Calculated properties

* tetragonal rubidium permanganate (I4_1/a), start: HSE06: G0W0 from HSE06 minimum direct G0W0 band gap (HSE06 starting point) 5.20 eV, Eg^dir − Eg (HSE06+G0W0) 0.00 eV
* orthorhombic Pd1 Se3 Sr1 Zr1 (Cmcm), start: HSE06: G0W0 from HSE06 minimum direct G0W0 band gap (HSE06 starting point) 0.30 eV, Eg^dir − Eg (HSE06+G0W0) 0.00 eV
* orthorhombic O3 Pb1 Rb2 (Cmc2_1), start: HSE06: G0W0 from HSE06 minimum direct G0W0 band gap (HSE06 starting point) 3.73 eV, Eg^dir − Eg (HSE06+G0W0) 0.01 eV
* LaCrO4F (Pnma), start: HSE06: G0W0 from HSE06 minimum direct G0W0 band gap (HSE06 starting point) 5.36 eV, Eg^dir − Eg (HSE06+G0W0) 0.03 eV